First-principles data

Formula & Symmetry & System & Method & Remark & Result \\
\hline
TlErP2Se6 & P21 & at 600 K & r2SCAN+rVV10 & - & κ$_L$ along a in a single 100 nm grain 0.40 W/mK; lattice thermal conductivity along the b axis within a single 100 nm grain 0.42 W/mK; intragranular κ$_{lat}$ along the c axis (grain size 100 nm) 0.25 W/mK \\
monoclinic C$_2$H$_3$CuN$_4$ & P2$_1$/c & holes & HSE06 + spin-orbit coupling & - & Seebeck coefficient at 300 K and a carrier concentration of 1e+18 cm⁻³ 715 μV K⁻¹; Seebeck coefficient at 300 K and a carrier concentration of 1e+19 cm⁻³ 516 μV K⁻¹; Seebeck coefficient at 300 K and a carrier concentration of 1e+20 cm⁻³ 318 μV K⁻¹; Seebeck coefficient at 300 K and a carrier concentration of 1e+21 cm⁻³ 124 μV K⁻¹ \\
Ba6Te2Se3S & C2/m & at 600 K & r2SCAN+rVV10 & - & lattice contribution to the thermal conductivity parallel to a 1.4 W/mK; b-axis lattice thermal conductivity 1.6 W/mK; c-axis lattice thermal conductivity 1.4 W/mK \\
LuNbO$_6$Sr$_2$ double perovskite & - & at 300 K & r2SCAN & - & κ$_{ph}$ 3.0 W/mK; κ$_L$ (isotopically pure) 3.0 W/mK; phonon thermal conductivity for a grain size of 100 nm 2.3 W/mK; lattice thermal diffusivity 1.2 mm²/s; constant-volume heat capacity 2.47 MJ/(m³ K); anharmonic phonon linewidth as a percentage of phonon frequency (weighted by heat capacity) 3.2 \\
monoclinic AsPRh & P2$_1$/c & electrons & HSE06 + spin-orbit coupling & - & Seebeck coefficient at 300 K and a carrier concentration of 1e+18 cm⁻³ -706 μV K⁻¹; Seebeck coefficient at 300 K and a carrier concentration of 1e+19 cm⁻³ -508 μV K⁻¹; Seebeck coefficient at 300 K and a carrier concentration of 1e+20 cm⁻³ -311 μV K⁻¹; Seebeck coefficient at 300 K and a carrier concentration of 1e+21 cm⁻³ -128 μV K⁻¹ \\
zircon-type O$_4$SmV & - & at 300 K & r2SCAN & - & 50% quantile of the κ$_L$-weighted phonon frequency distribution 62 1/cm; 90% quantile of the κ$_L$-weighted phonon frequency distribution 162 1/cm \\
tetragonal Cr$_2$P$_2$Sr & I4/mmm & - & r2SCAN & - & centroid of the Sr-projected phonon DOS 104 1/cm; centroid of the Cr-projected phonon DOS 210 1/cm; centroid of the P-projected phonon DOS 265 1/cm \\
orthorhombic BiISe & Pnma & - & HSE06 + spin-orbit coupling & - & thermopower S (undoped, T = 900 K) -330 μV K⁻¹ \\
trigonal AlLaO$_6$Te & P-31c & - & r2SCAN & - & vibrational Helmholtz free energy at 50 K 75 meV/atom; vibrational Helmholtz free energy at 100 K 73 meV/atom; vibrational Helmholtz free energy at 200 K 65 meV/atom; vibrational Helmholtz free energy at 298 K 51 meV/atom; vibrational Helmholtz free energy at 600 K -28 meV/atom; vibrational Helmholtz free energy at 1000 K -187 meV/atom \\
cubic O$_3$W & - & holes & r2SCAN + spin-orbit coupling & The undoped crystal's own electrons and holes change the coefficient by 10 μV/K or more up to 10¹⁸ per cm³ at 600 K and up to 10²⁰ at 900 K, and the second set's often at heavier doping and lower temperature too. Those values, of which some even have their sign reversed, hang on the gap, and on giving electrons and holes the same relaxation time. r2SCAN usually makes a gap too narrow. HSE06 gives these bands a gap of 1.51 eV & Seebeck coefficient at 900 K and a carrier concentration of 1e+18 cm⁻³ -320 μV K⁻¹; Seebeck coefficient at 900 K and a carrier concentration of 1e+19 cm⁻³ 132 μV K⁻¹; Seebeck coefficient at 900 K and a carrier concentration of 1e+20 cm⁻³ 453 μV K⁻¹; Seebeck coefficient at 900 K and a carrier concentration of 1e+21 cm⁻³ 266 μV K⁻¹ \\
cubic Laves phase Au$_2$Bi & - & - & PBEsol + spin-orbit coupling & - & TCR at 300 K 0.34 % per K; ρ(77 K) 11 uOhm cm; lowest 8 nm nanowire resistivity among the three axes at 300 K 69 uOhm cm; current-weighted electron mean free path at 300 K 5.7 nm; Drude relaxation time at 300 K 7.3 fs; electronic heat conductivity λ$_e$ at 300 K by the Wiedemann–Franz–Lorenz law 16 W/mK \\
tetragonal GeIn$_2$Te & I-42d & - & r2SCAN+rVV10 & - & average on-site force constant of In 108 N/m; average on-site force constant of Ge 153 N/m; average on-site force constant of Te 89 N/m \\
orthorhombic InS & Pnnm & - & r2SCAN & - & strongest IR peak position 229 1/cm; maximum IR mode intensity 288 km/mol; total integrated IR intensity 805 km/mol; largest ω$_{LO}$ among the polar modes 322 1/cm \\
orthorhombic Se$_4$TeTi & Imma & - & r2SCAN + spin-orbit coupling & The undoped crystal's own electrons and holes change the coefficient by 10 μV/K or more up to 10¹⁸ per cm³ at 300 K, up to 10¹⁹ at 600 K and up to 10²⁰ at 900 K, and the second set's often at heavier doping and lower temperature too. Those values hang on the gap, and on giving electrons and holes the same relaxation time. r2SCAN usually makes a gap too narrow. HSE06 gives these bands a gap of 0.45 eV & σ$_c$/τ (undoped, 300 K) 0.086 ×10¹⁸ per Ω m s; σ$_c$/τ (undoped, 600 K) 1.1 ×10¹⁸ per Ω m s; σ$_c$/τ (undoped, 900 K) 3.5 ×10¹⁸ per Ω m s \\
tetragonal BrOSm & P4/nmm & - & r2SCAN+rVV10 & - & Sm RMS displacement per axis at 298 K 0.085 Å; O RMS displacement per axis at 298 K 0.090 Å; Br RMS displacement per axis at 298 K 0.111 Å \\
cubic CoCs$_2$F$_6$ & Fm-3m & - & r2SCAN+U & without LO-TO splitting & highest-frequency Γ mode without LO–TO splitting 626 1/cm \\
orthorhombic Ag$_2$BFO$_2$ & Cmcm & - & r2SCAN & - & electron Fröhlich parameter α$_e$ 3.51; electron polaron binding energy 97 meV; electron polaron mass 1.6 m₀; Fröhlich electron-phonon coupling parameter for holes 10.4; average energy of the polar longitudinal-optic modes 27 meV \\
monoclinic Ba$_2$ClP$_7$ & P2$_1$/m & electrons & HSE06 + spin-orbit coupling & - & Seebeck coefficient at 600 K and a carrier concentration of 1e+18 cm⁻³ -594 μV K⁻¹; Seebeck coefficient at 600 K and a carrier concentration of 1e+19 cm⁻³ -396 μV K⁻¹; Seebeck coefficient at 600 K and a carrier concentration of 1e+20 cm⁻³ -210 μV K⁻¹; Seebeck coefficient at 600 K and a carrier concentration of 1e+21 cm⁻³ -76 μV K⁻¹ \\
Be$_2$Cr Laves phase & - & - & r2SCAN and HSE06 & - & static ε$_r$ 22 \\
CrB-type SrSi & Cmcm & - & r2SCAN & - & ħΩ_p 2.3 eV; RMS Fermi speed 0.45 ×10⁶ m/s; N(E$_F$) for both spins 0.28 per eV per atom; electron-phonon coupling strength 0.18; transport e-ph coupling strength (λ$_{tr}$) 0.20; energy below which phonons contribute 50% of the transport coupling constant λ$_{tr}$ 23 meV \\
tetragonal CrO$_7$SbSr$_3$ & I4mm & - & r2SCAN+U and HSE06 & - & elastic stiffness constant C$_{11}$ 289 GPa; elastic stiffness constant C$_{12}$ 59.6 GPa; elastic stiffness constant C$_{13}$ 72.8 GPa; elastic stiffness constant C$_{33}$ 208 GPa; elastic stiffness constant C$_{44}$ 69.2 GPa; elastic stiffness constant C$_{66}$ 84.8 GPa \\
monoclinic Hg$_3$SSe$_2$ & Cc & electrons & HSE06 + spin-orbit coupling & - & Seebeck coefficient at 900 K and a carrier concentration of 1e+18 cm⁻³ -57 μV K⁻¹; Seebeck coefficient at 900 K and a carrier concentration of 1e+19 cm⁻³ -82 μV K⁻¹ \\
triclinic CaF$_{12}$Sb$_2$ & P-1 & - & r2SCAN+rVV10 & - & high-frequency edge of the phonon DOS 721 1/cm; maximum longitudinal phonon frequency at the Gamma point 721 1/cm; mean phonon frequency 303 1/cm; Debye characteristic temperature from the first moment of the phonon spectrum 581 K; width of the largest phonon bandgap 139 1/cm; zero-point vibrational energy (ZPVE) 56.3 meV/atom \\
Cu6TaNbS8 & P-4m2 & holes & HSE06 + spin-orbit coupling & - & maximum PF/τ at 300 K 16 ×10¹⁰ W/(m K² s); maximum PF/τ at 600 K 41 ×10¹⁰ W/(m K² s); maximum PF/τ at 900 K 54 ×10¹⁰ W/(m K² s) \\